compound; case; functional; remark; excess stress per face along the cell's 7.13 Å edge (positive if tensile) [N/m]; excess stress per face perpendicular to the cell's 7.13 Å edge (positive if tensile) [N/m]; magnitude of the shear excess stress per face along the cell's 7.13 Å edge [N/m]
free-standing rhombohedral (R3) HfO2(111) slab with 8 cation layers; indexed on a 5.1 × 5.1 × 5.1 Å cell, bare, faces named by its polarization as cut; r2SCAN+rVV10; "not checked against measurements; the film left that phase as it relaxed, and what it became depends on the search"; -3.43; -0.30; 2.24